Calculated properties

[r2SCAN meta-GGA] SrAgO2 [Cmcm] (remark: the crystal is unstable): energy to give off O2 = 0.19 eV per molecule
[r2SCAN+U] Fe4 La1 O12 Sr3 [R-3c]: energy to give off O2 = 1.39 eV per molecule, mass that the first step gives off as O2 = 2.0 %